DFT results

Q: What does r²SCAN give for titanium substituting for tungsten at the (211) twin boundary in C11b WSi2 (1 solute atom per 0.85 nm²) (remark: not checked against measurements)?
A: The segregation energy from a substitutional site in bulk WSi2 (negative if bound) (most stable site) is -0.43 eV.

Task: estimate the r²SCAN result for Ru substituting for W at the coincidence interface of tetragonal WSi2(110) with Ta-terminated WC-type TaN(0001) (substituting on the most compressed W site, one solute atom per 0.71 nm², matched at 4:9 surface cells, rotated by 0.2°, TaN strained by 3.1% and 2.3%) (remark: not checked against measurements; an idealized interface, with no sites tried inside the TaN).
Answer: segregation energy from a substitutional site in bulk WSi2 (negative if bound) -0.09 eV

Q: What does r²SCAN give for Ru substituting for Si at the coincidence interface of tetragonal WSi2(110) with Si-terminated 3C-SiC(111) (on the most strongly compressed Si site, 0.71 nm²/solute, 4:9 matched surface cells, rotated 0.2°, SiC strained by -1.7%/-2.5%) (remark: not checked against measurements; an idealized interface, with no sites tried inside the SiC)?
A: The segregation energy from a substitutional site in bulk WSi2 (negative if bound) is -0.31 eV.